DFT results

PBEsol predicts that Te₂MoO₉ [#65] (remark: doubtful) has a harmonic average of the effective mass of holes over crystal directions of 1.511 m_e. rev-vdW-DF2 gives WMo3Te8 [Imm2] (-3.6% biaxial strain in the (001) plane) (remark: doubtful) a harmonic average of the effective mass of holes over crystal directions of 0.601 m_e and a strain energy of 23.00 meV per atom.